{"compound": "Hf2Zr2NbS10", "space_group": "P3m1", "method": "OFR2", "computed band gap [eV]": 0.00}